A surface Zn atom (bonded to 3 O, and to N of the adsorbate; 1.2 Å below the adsorbate-free surface's top heavy atom; one of 2 alike) beside intact adsorbed SiMe2(NMe2)2 on hydroxyl-covered wurtzite-type ZnO(0001) bearing 5.6 bridge-bonded OH groups per square nanometer (θ = 0.92 nm⁻²) was studied in r2SCAN on r2SCAN+rVV10 geometries (remark: the slab has an unscreened polarization field; a bond of the surface opens), where its Bader charge of Zn (ground state) equals 1.25 e, its Bader charge of Zn (with the core hole, counting its charge) equals 1.82 e and its range of the initial-state Zn 2p3/2 shifts over the like atoms (highest less lowest) equals 0.24 eV.